First-principles data

DFT (LDA) gives Ti2VCN2 in No. 12 ((100) biaxial strain, ε = -1.5%) a DOS near EF (about ±0.4 eV) of 0.414 states/eV per atom, an E(ε) − E(0) of 8.098 meV/atom and an avg. in-plane stress (+ = tension) of -9.773 GPa.
PET-OMAD-S (machine-learned potential) gives WMoSe6 in No. 123 an incompressibility of 81 GPa.
TPSS gives Li2Fe2PAs in No. 99 (uniaxially strained by -2.25% along [001]) a DOS near EF (about ±0.2 eV) of 0.550 states/eV per atom.
PBE+D3(BJ) gives SbVS4 in No. 187 (moments aligned ferromagnetically) a volume of 19.3 Å³ per atom.
PET-OMat-S (machine-learned potential) gives CoAuC2Se2 in No. 7 ((001) biaxial strain, ε = -1.5%) an E(ε) − E(0) of 5.363 meV/atom and an avg. in-plane stress (+ = tension) of -4.456 GPa.
DFT-PBEsol predicts that Cr2VWMn4 in No. 166 ((0001) biaxial strain, ε = +0.75%) has a DOS near EF (about ±0.2 eV) of 1.334 states/eV per atom, an E(ε) − E(0) of 1.579 meV/atom and an avg. in-plane stress (+ = tension) of 3.002 GPa.
PBE+D3(BJ) gives 3R-MoSSe (uniaxially strained by +1% along [11-20]) a lattice constant c of 18.35 Å, a density of 6.225 g/cm^3, an average nearest-neighbor distance of 2.441 Å, a minimum first-shell distance around S of 2.401 Å, a first-shell S bond distance (max.) of 2.408 Å and a ⟨ε⊥⟩ of -0.226 %.
SevenNet-0 (machine-learned potential) gives HfZrSnO6 in No. 156 an incompressibility of 211 GPa.
DFT-PBEsol gives Pb2AsTaO6 in Amm2 (+2% uniaxial strain along [001]) a volume of 14.8 Å³ per atom.
DFT-PBEsol gives CsLaTiNbO6 in No. 216 a DOS near EF (about ±0.2 eV) of 0.224 states/eV per atom.
DFT-PBE predicts that K2NiF4-type Ca2GeO4 in I4/mmm has a computed direct band gap of 3.818 eV.
r2SCAN+SOC gives Li2AuIn in F-43m (at 5 GPa) (remark: without LO-TO splitting) a highest phonon wavenumber at q = 0 (without LO–TO splitting) of 386 cm^-1.
hybrid DFT (HSE06) predicts that KNbO3 in No. 99 (uniaxially strained by -1.5% along [110]) has a computed direct band gap of 3.805 eV.
PW91 predicts that HfV in No. 187 has a net magnetic moment μ of 0.59 μ_B/atom.
GFN1-xTB (tight binding) gives InGa5As5Sb in No. 156 ((0001) biaxial strain, ε = +1.2%) a volume of 25.5 Å³ per atom.
DFT-PBE predicts that PbGe3 in No. 63 has an incompressibility of 45 GPa.
DFT-PBEsol gives Li2MnCoAs2 in No. 115 ((001) biaxial strain, ε = +2.4%) (remark: doubtful) a DOS near EF (about ±0.2 eV) of 0.565 states/eV per atom, a spin polarisation near the Fermi level of -5.37 % and a largest local magnetic moment (spin contribution) of 2.431 Bohr magnetons.
DFT (r2SCAN) predicts that GaAl3N4 in P-4m2 (-3.6% biaxial strain in the (110) plane) has a volume of 10.3 Å³ per atom.
DFT-PBEsol predicts that Ge5Si6 in No. 15 (at p = 6 GPa) has a volume of 16.5 Å³ per atom.
DFT (r2SCAN) gives TaHg3 in No. 221 a lowest ω_opt(Γ) (< 0 if imaginary) of 64.54 cm^-1.
rSCAN predicts that CrFePtNi in No. 25 has a volume of 12.8 Å³ per atom.
DFT-PBEsol gives Na2TaNbO6 in No. 123 (at p = 12 GPa) a volume of 11.7 Å³ per atom.
HSE06@PBE predicts that K2TaNbO6 in No. 6 has a computed band gap of 3.82 eV. Experiment gives KTa0.5Nb0.5O3 (alloy) a band gap of 3.6 eV.
DFT-PBE predicts that LaYCuS4 in I4mm (at 15 GPa) has a volume of 18.1 Å³ per atom.